First-principles data

HSE06 hybrid DFT run on Mg4RhNi (100) (I422), thickness t = 9.3 Å finished: calculated energy band gap = 0.00 eV
DFT (PBEsol) run on MnAuAg (I4mm), (110) surface, 11.7 Å film finished: average DOS within approximately ±0.2 eV of the Fermi level = 0.448 states/eV per atom, highest spin magnetic moment among all atomic sites = 4.098 μ_B